Calculations on Sc2RuGeSi (C2/m) with r2SCAN yield an optical dielectric constant (real part, 633 nm) of 5.5 and an ε2 at 633 nm of 18.